First-principles data

r2SCAN run on h-BN (P63/mmc, no. 194), antisite N on the B sublattice, at the experimental lattice parameters, charge state 0 (remark: such values missed their lab check) finished: initial-state N 1s binding-energy shift from the perfect crystal (one atom 0.0 Å from the defect's centre) = 3.87 eV, initial-state N 1s binding-energy shift from the perfect crystal (mean over 3 atoms 1.5 Å from the defect's centre) = 1.40 eV, initial-state N 1s binding-energy shift from the perfect crystal (mean over 3 atoms 2.9 Å from the defect's centre) = 0.05 eV, initial-state N 1s binding-energy shift from the perfect crystal (one atom 3.0 Å from the defect's centre) = -0.17 eV
r²SCAN on r²SCAN+rVV10 geometries run on interstitial proton attached to O at the 180° domain wall lying in the (100) plane of the polar o-phase (Pca2₁) of Hf0.5Zr0.5O2, with the tetragonal pattern reversed and the polar layers in register, cations ordered in planes that alternate along c, charge +1, defect at (0.25, 0.75, 0.25) of the non-polar parent's cell, 3-fold O site, one defect per 51 Å² of wall, wall moving with oxygen crossing the cation plane (remark: not checked against measurements) finished: barrier for the same area of wall without the defect = 0.105 eV